DFT results

We ran LAK with a full core hole on r²SCAN geometries on an O atom (neighbours In at 2.22 Å (which has 5 O), In at 2.24 Å (5 O), Ga at 2.24 Å (5 O), In at 2.30 Å (5 O); 2.42 Å from the defect) at an O vacancy (charge +2; the missing O was bonded to 2 In and 1 Ga; nearest metals In at 1.9 Å, In at 2.3 Å, Ga at 2.6 Å, Ga at 3.1 Å and In at 3.2 Å) in amorphous In-Ga oxide (In:Ga = 1:1) (1 eV broadening, energy scale calibrated to ZnO's measured peak) (remark: not checked against measurements; a learned potential made the glass) and found that its absolute height of the 1st of 2 peaks in the oxygen K-edge absorption spectrum is 1.26 Mb and its peak absorption cross section at the oxygen K edge (2nd peak out of 2) is 0.88 Mb.